{"formula": "cation-codoped polar orthorhombic Hf0.5Zr0.5O2 containing La (6.25% of cation sites) and Ta (6.25% of cation sites)", "case": "biaxially strained (-2%) (001) film, single Hf14Zr14La2Ta2O64 SQS, coherent polarization reversal, O-crossing path through Pbcm (cation planes traversed)", "xc": "DFT (PBEsol)", "remark": "not checked against measurements", "ferroelectric switching barrier [meV per formula unit]": 121.7, "energy difference between the reversed and initial states at fixed dopant positions [meV per formula unit]": -0.2, "P_s = ΔP/2 along the c axis [μC/cm2]": 67.7}
{"formula": "(Li, Al)-codoped w-ZnO with Li on 8.33% and Al on 8.33% of cation sites", "case": "stress-free, single Zn40Li4Al4O48 special quasirandom structure, lowest-barrier path found without constraints for polarization reversal in 48 formula units", "xc": "DFT-LDA", "remark": "not checked against measurements", "ferroelectric switching barrier [meV per formula unit]": 49.4}
{"formula": "wurtzite ZnS with Ca on 4.17% of the cation sites", "case": "stress-free, one quasi-random Zn46Ca2S48 cell, lowest unconstrained path found for polarization reversal in 48 formula units", "xc": "DFT-LDA", "remark": "not checked against measurements", "ferroelectric switching barrier [meV per formula unit]": 79.9}
{"formula": "polar Pca2₁ HfO2 containing Y on 6.25% of cation sites together with compensating O-site vacancies on 1.56% of O sites", "case": "(001) film, -3% biaxial strain, one Hf30Y2O63 SQS, lowest-barrier unconstrained switching path found, 32 f.u.", "xc": "DFT (r2SCAN)", "remark": "not checked against measurements; the path passes a structure below both polar states", "ferroelectric switching barrier [meV per formula unit]": 25.8}
{"formula": "polar Pca2₁ ZrO2 containing Be on 3.12% of cation sites together with compensating O-site vacancies on 1.56% of O sites", "case": "(001) film, 0% biaxial strain, Zr31BeO63 SQS cell, homogeneous polarization switching with polar and spacer layers interchanged", "xc": "r2SCAN+rVV10", "remark": "not checked against measurements", "ferroelectric switching barrier [meV per formula unit]": 26.5, "energy difference between the reversed and initial states at fixed dopant positions [meV per formula unit]": -3.9, "P_s = ΔP/2 along the c axis [μC/cm2]": 46.3}
{"formula": "Hf0.5Zr0.5O2 in the polar orthorhombic Pca2_1 structure with N substituted on 3.12% and F on 3.12% of the anion sites", "case": "stress-free, one SQS (Hf16Zr16O60N2F2), homogeneous switching, polar layers become spacers and spacers become polar", "xc": "DFT (PBEsol)", "remark": "not checked against measurements", "ferroelectric switching barrier [meV per formula unit]": 75.6, "energy difference between the reversed and initial states at fixed dopant positions [meV per formula unit]": 49.9, "P_s = ΔP/2 along the c axis [μC/cm2]": 50.3}
{"formula": "polar orthorhombic (Pca21) Hf0.25Zr0.75O2 with Mg on 3.12% of the cation sites and compensating vacancies on 1.56% of the O sites", "case": "stress-free, one quasi-random Zr24Hf7MgO63 cell, lowest unconstrained path found for polarization reversal in 32 formula units", "xc": "HSE06 on r2SCAN+rVV10 geometries", "remark": "not checked against measurements; its saddle is one of uniform reversal", "ferroelectric switching barrier [meV per formula unit]": 35.0}
{"formula": "wurtzite GaN with In on 16.7% of the cation sites", "case": "(0001) film at 0% biaxial strain, one quasi-random Ga40In8N48 cell, lowest unconstrained path found for polarization reversal in 48 formula units", "xc": "HSE06 on r2SCAN+rVV10 geometries", "remark": "not checked against measurements", "ferroelectric switching barrier [meV per formula unit]": 111.5}
{"formula": "polar Pca2₁ Hf0.5Zr0.5O2 containing Be on 3.12% of cation sites together with compensating O-site vacancies on 1.56% of O sites", "case": "(111) film, 0% biaxial strain, Zr16Hf15BeO63 SQS cell, homogeneous polarization switching with polar and spacer layers interchanged", "xc": "DFT (PBEsol)", "remark": "not checked against measurements", "ferroelectric switching barrier [meV per formula unit]": 48.6, "energy difference between the reversed and initial states at fixed dopant positions [meV per formula unit]": 5.7, "P_s = ΔP/2 along the c axis [μC/cm2]": 47.9}
{"formula": "polar orthorhombic (Pca21) ZrO2 with Sn on 6.25% of the cation sites", "case": "(111) film at 0% biaxial strain, one quasi-random Zr30Sn2O64 cell, lowest unconstrained path found for polarization reversal in 32 formula units", "xc": "DFT (PBEsol)", "remark": "not checked against measurements", "ferroelectric switching barrier [meV per formula unit]": 35.3}
{"formula": "polar o-Hf0.5Zr0.5O2 co-doped with cation-site Y (12.5%) and anion-site F (6.25%)", "case": "fully relaxed, one Hf14Zr14Y4O60F4 SQS, uniform shift-across (SA) switching path through Pbcm, O passing through the cation planes", "xc": "DFT (PBEsol)", "remark": "not checked against measurements", "ferroelectric switching barrier [meV per formula unit]": 144.6, "energy difference between the reversed and initial states at fixed dopant positions [meV per formula unit]": 6.1, "P_s = ΔP/2 along the c axis [μC/cm2]": 63.9}
{"formula": "cation-codoped polar orthorhombic Hf0.5Zr0.5O2 containing Sc (9.38% of cation sites) and P (9.38% of cation sites)", "case": "stress-free, single Hf13Zr13Sc3P3O64 special quasirandom structure, lowest-barrier path found without constraints for polarization reversal in 32 formula units", "xc": "DFT (r2SCAN)", "remark": "not checked against measurements; may be too low", "ferroelectric switching barrier [meV per formula unit]": 68.4}
{"formula": "polar Pca2₁ HfO2 containing Sc on 6.25% of cation sites together with compensating O-site vacancies on 1.56% of O sites", "case": "biaxially strained (+2%) (001) film, single Hf30Sc2O63 SQS, coherent polarization reversal, O-crossing path through Pbcm (cation planes traversed)", "xc": "r2SCAN+rVV10", "remark": "not checked against measurements", "ferroelectric switching barrier [meV per formula unit]": 168.4, "energy difference between the reversed and initial states at fixed dopant positions [meV per formula unit]": 2.2, "P_s = ΔP/2 along the c axis [μC/cm2]": 69.9}
{"formula": "cation-codoped polar orthorhombic HfO2 containing Sc (12.5% of cation sites) and W (6.25% of cation sites)", "case": "fully relaxed, one Hf26Sc4W2O64 SQS, uniform shift-across (SA) switching path through Pbcm, O passing through the cation planes", "xc": "DFT (PBEsol)", "remark": "not checked against measurements", "ferroelectric switching barrier [meV per formula unit]": 169.5, "energy difference between the reversed and initial states at fixed dopant positions [meV per formula unit]": -0.8, "P_s = ΔP/2 along the c axis [μC/cm2]": 70.8}
{"formula": "polar Pca2₁ HfO2 containing Li on 6.25% of cation sites together with compensating O-site vacancies on 4.69% of O sites", "case": "zero stress, single Hf30Li2O61 SQS, homogeneous polarization switching via the tetragonal phase", "xc": "DFT (PBEsol)", "remark": "not checked against measurements; the tetragonal structure is distorted", "ferroelectric switching barrier [meV per formula unit]": 21.6, "energy difference between the reversed and initial states at fixed dopant positions [meV per formula unit]": 5.8, "P_s = ΔP/2 along the c axis [μC/cm2]": 40.6}
{"formula": "(Be, Sn)-codoped w-AlN with Be on 12.5% and Sn on 12.5% of cation sites", "case": "0 GPa, one Al36Be6Sn6N48 quasirandom supercell, spatially uniform +P to −P switching through P6_3/mmc", "xc": "DFT (PBEsol)", "remark": "not checked against measurements", "ferroelectric switching barrier [meV per formula unit]": 247.2, "energy difference between the reversed and initial states at fixed dopant positions [meV per formula unit]": -2.3, "P_s = ΔP/2 along the c axis [μC/cm2]": 132.6}
{"formula": "polar Pca2₁ HfO2 containing In on 6.25% of cation sites together with compensating O-site vacancies on 1.56% of O sites", "case": "(111) film, 0% biaxial strain, Hf30In2O63 SQS cell, homogeneous polarization switching with polar and spacer layers interchanged", "xc": "DFT (PBEsol)", "remark": "not checked against measurements; another path to the same state is lower", "ferroelectric switching barrier [meV per formula unit]": 84.4}
{"formula": "polar orthorhombic (Pca21) HfO2 with Ba on 6.25% of the cation sites and compensating vacancies on 3.12% of the O sites", "case": "(001) film at +2% biaxial strain, one quasi-random Hf30Ba2O62 cell, uniform polarization reversal with oxygen crossing the cation planes, through Pbcm", "xc": "r2SCAN+rVV10", "remark": "not checked against measurements", "ferroelectric switching barrier [meV per formula unit]": 145.2, "energy difference between the reversed and initial states at fixed dopant positions [meV per formula unit]": 0.0, "P_s = ΔP/2 along the c axis [μC/cm2]": 65.1}
{"formula": "Ti-substituted Pca2₁ HfO2, 6.25% of cation sites", "case": "(001) film, 0% biaxial strain, Hf30Ti2O64 SQS cell, homogeneous polarization switching with polar and spacer layers interchanged", "xc": "r2SCAN+rVV10", "remark": "not checked against measurements", "ferroelectric switching barrier [meV per formula unit]": 51.8, "energy difference between the reversed and initial states at fixed dopant positions [meV per formula unit]": 0.0, "P_s = ΔP/2 along the c axis [μC/cm2]": 53.9}
{"formula": "P-doped wurtzite Al0.75Sc0.25N (4.17% anion substitution)", "case": "0 GPa, one Al36Sc12P2N46 quasirandom supercell, spatially uniform +P to −P switching through P6_3/mmc", "xc": "DFT (PBEsol)", "remark": "not checked against measurements", "ferroelectric switching barrier [meV per formula unit]": 148.3, "energy difference between the reversed and initial states at fixed dopant positions [meV per formula unit]": 33.6, "P_s = ΔP/2 along the c axis [μC/cm2]": 110.8}
{"formula": "wurtzite-type AlN with yttrium substituted on 8.33% of the cation sites", "case": "(0001) film, +2% biaxial strain, one Al44Y4N48 SQS, lowest-barrier unconstrained switching path found, 48 f.u.", "xc": "DFT-LDA", "remark": "not checked against measurements", "ferroelectric switching barrier [meV per formula unit]": 65.7}
{"formula": "wurtzite Al0.75Sc0.25N with Mg on 8.33% of the cation sites and Zr on 8.33% of the cation sites", "case": "stress-free, one quasi-random Al28Sc12Zr4Mg4N48 cell, uniform polarization reversal through the layered hexagonal structure", "xc": "DFT-LDA", "remark": "not checked against measurements", "ferroelectric switching barrier [meV per formula unit]": 22.3, "energy difference between the reversed and initial states at fixed dopant positions [meV per formula unit]": 4.3, "P_s = ΔP/2 along the c axis [μC/cm2]": 99.3}
{"formula": "polar orthorhombic (Pca21) ZrO2 with Al on 12.5% of the cation sites and compensating vacancies on 3.12% of the O sites, with the dopants clustered on neighbouring sites", "case": "stress-free, Zr28Al4O62 cell, lowest unconstrained path found for polarization reversal in 32 formula units", "xc": "r2SCAN+rVV10", "remark": "not checked against measurements", "ferroelectric switching barrier [meV per formula unit]": 28.9}
{"formula": "(Zn, Ge)-codoped w-GaN with Zn on 12.5% and Ge on 12.5% of cation sites", "case": "0 GPa, one Ga36Zn6Ge6N48 quasirandom supercell, spatially uniform +P to −P switching through P6_3/mmc", "xc": "r2SCAN+rVV10", "remark": "not checked against measurements", "ferroelectric switching barrier [meV per formula unit]": 451.5, "energy difference between the reversed and initial states at fixed dopant positions [meV per formula unit]": -0.6, "P_s = ΔP/2 along the c axis [μC/cm2]": 134.3}
{"formula": "polar orthorhombic (Pca21) Hf0.5Zr0.5O2 with Sn on 6.25% of the cation sites", "case": "(001) film at -2% biaxial strain, one quasi-random Hf15Zr15Sn2O64 cell, lowest unconstrained path found for polarization reversal in 32 formula units", "xc": "r2SCAN+rVV10", "remark": "not checked against measurements; the path passes a structure below both polar states", "ferroelectric switching barrier [meV per formula unit]": 31.2}
{"formula": "wurtzite AlN with Mg on 25% of the cation sites and Ta on 12.5% of the cation sites", "case": "(0001) film at -3% biaxial strain, one quasi-random Al30Mg12Ta6N48 cell, lowest unconstrained path found for polarization reversal in 48 formula units", "xc": "HSE06 on r2SCAN+rVV10 geometries", "remark": "not checked against measurements", "ferroelectric switching barrier [meV per formula unit]": 73.2}
{"formula": "cation-codoped polar orthorhombic ZrO2 containing Mg (6.25% of cation sites) and Mo (6.25% of cation sites)", "case": "stress-free, single Zr28Mg2Mo2O64 special quasirandom structure, lowest-barrier path found without constraints for polarization reversal in 32 formula units", "xc": "DFT (PBEsol)", "remark": "not checked against measurements; the saddle is unconfirmed", "ferroelectric switching barrier [meV per formula unit]": 19.2}
{"formula": "wurtzite Al0.75Sc0.25N with Si on 4.17% of the cation sites and C on 4.17% of the anion sites", "case": "stress-free, single Al34Sc12Si2C2N46 special quasirandom structure, lowest-barrier path found without constraints for polarization reversal in 48 formula units", "xc": "DFT (PBEsol)", "remark": "not checked against measurements", "ferroelectric switching barrier [meV per formula unit]": 82.6}
{"formula": "polar orthorhombic (Pca21) HfO2 with La on 6.25% of the cation sites and Nb on 6.25% of the cation sites", "case": "(001) film at -2% biaxial strain, one quasi-random Hf28La2Nb2O64 cell, uniform polarization reversal with oxygen crossing the cation planes, through Pbcm", "xc": "r2SCAN+rVV10", "remark": "not checked against measurements", "ferroelectric switching barrier [meV per formula unit]": 131.2, "energy difference between the reversed and initial states at fixed dopant positions [meV per formula unit]": 1.8, "P_s = ΔP/2 along the c axis [μC/cm2]": 67.2}
{"formula": "polar o-ZrO2 co-doped with cation-site V (6.25%) and anion-site N (3.12%)", "case": "stress-free, one SQS (Zr30V2O62N2), homogeneous switching, polar layers become spacers and spacers become polar", "xc": "DFT (r2SCAN)", "remark": "not checked against measurements", "ferroelectric switching barrier [meV per formula unit]": 24.5, "energy difference between the reversed and initial states at fixed dopant positions [meV per formula unit]": 15.1, "P_s = ΔP/2 along the c axis [μC/cm2]": 40.9}
{"formula": "cation-codoped polar orthorhombic HfO2 containing Mg (6.25% of cation sites) and W (6.25% of cation sites)", "case": "fully relaxed, one Hf28Mg2W2O64 SQS, uniform shift-across (SA) switching path through Pbcm, O passing through the cation planes", "xc": "DFT (PBEsol)", "remark": "not checked against measurements", "ferroelectric switching barrier [meV per formula unit]": 151.7, "energy difference between the reversed and initial states at fixed dopant positions [meV per formula unit]": 2.0, "P_s = ΔP/2 along the c axis [μC/cm2]": 69.2}
{"formula": "polar Pca2₁ HfO2 containing Mg on 6.25% of cation sites together with compensating O-site vacancies on 3.12% of O sites", "case": "biaxially strained (+2%) (111) film, single Hf30Mg2O62 SQS, coherent polarization reversal, O-crossing path through Pbcm (cation planes traversed)", "xc": "DFT (PBEsol)", "remark": "not checked against measurements", "ferroelectric switching barrier [meV per formula unit]": 178.4, "energy difference between the reversed and initial states at fixed dopant positions [meV per formula unit]": 22.7, "P_s = ΔP/2 along the c axis [μC/cm2]": 71.6}